PBEsol run on orthorhombic PtMg₂O₄ (Imma) (remark: without LO-TO splitting) finished: top zone-centre optical mode = 636 cm^-1
GFN1-xTB (tight binding) run on trigonal GeSi₆C (P3m1) (remark: without LO-TO splitting) finished: top zone-centre optical mode = 496 cm^-1
r2SCAN run on cubic FeYSr₂O₆ (Fm3̄m) (remark: not the ground state; without LO-TO splitting) finished: top zone-centre optical mode = 792 cm^-1
r2SCAN run on Sn2C (Fm-3m) (remark: without LO-TO splitting) finished: top zone-centre optical mode = 110 cm^-1
PBEsol run on orthorhombic GaAu (Pnma) (remark: without LO-TO splitting) finished: top zone-centre optical mode = 203 cm^-1
r2SCAN run on rhombohedral BiAgLi₂Br₆ (R3), +1% biaxial strain in the (0001) plane (remark: without LO-TO splitting) finished: top zone-centre optical mode = 220 cm^-1
PBEsol run on orthorhombic AgAuZr₂ (Pmm2) (remark: without LO-TO splitting) finished: top zone-centre optical mode = 193 cm^-1
r2SCAN run on monoclinic GaAl₂InAs₂Sb₂ (Pm), +0.75% biaxial strain in the (010) plane (remark: without LO-TO splitting) finished: top zone-centre optical mode = 347 cm^-1
HSE06+D3(BJ) run on trigonal Bi₄Sb₂S₃ (P3̄m1) (remark: without LO-TO splitting) finished: top zone-centre optical mode = 237 cm^-1
PET-OMAD-S (machine-learned potential) run on TiNbIn2 (P4/mmm) (remark: without LO-TO splitting) finished: top zone-centre optical mode = 258 cm^-1
PBEsol run on cubic PtRb₂F₆ (Fm3̄m) (remark: without LO-TO splitting) finished: top zone-centre optical mode = 580 cm^-1
PET-OMat-S (machine-learned potential) run on orthorhombic Al₃BP₃N (Pmm2) (remark: without LO-TO splitting) finished: top zone-centre optical mode = 697 cm^-1
PBEsol run on rhombohedral AuPt (R3̄m) (remark: without LO-TO splitting) finished: top zone-centre optical mode = 176 cm^-1
r2SCAN run on triclinic InPOTeSe₂ (P1) (remark: doubtful: two programs disagree under PBEsol; without LO-TO splitting) finished: top zone-centre optical mode = 994 cm^-1
GFN1-xTB (tight binding) run on orthorhombic Al₄GaPAs₄ (Imm2), at 6 GPa (remark: without LO-TO splitting) finished: top zone-centre optical mode = 467 cm^-1
rVV10 run on monoclinic CH₄ (C2/c), at 4 GPa (remark: without LO-TO splitting) finished: top zone-centre optical mode = 3127 cm^-1
PBEsol run on orthorhombic Al₃Au₅ (Cmmm) (remark: without LO-TO splitting) finished: top zone-centre optical mode = 294 cm^-1
HSE06 run on rhombohedral SrLi₄Sb₂ (R3̄m) (remark: without LO-TO splitting) finished: top zone-centre optical mode = 388 cm^-1
PBEsol run on cubic PbIrNb (F4̄3m) (remark: without LO-TO splitting) finished: top zone-centre optical mode = 182 cm^-1
optB86b-vdW run on VMnAl2 (F-43m) (remark: without LO-TO splitting) finished: top zone-centre optical mode = 415 cm^-1
PBEsol run on half-Heusler HfPtGe (F-43m), +1.2% uniaxial strain along [001] (remark: without LO-TO splitting) finished: top zone-centre optical mode = 184 cm^-1
r2SCAN+D3(BJ)-ATM run on monoclinic CdKClBr₂ (P2₁/m) (remark: without LO-TO splitting) finished: top zone-centre optical mode = 259 cm^-1
SOGGA run on YPd2Sn (Fm-3m), at 7.5 GPa (remark: without LO-TO splitting) finished: top zone-centre optical mode = 196 cm^-1
HSE06 run on monoclinic Ca₄Sr₂TeSe₅ (C2), +3.38% shear strain between [100] and [010] (remark: without LO-TO splitting) finished: top zone-centre optical mode = 228 cm^-1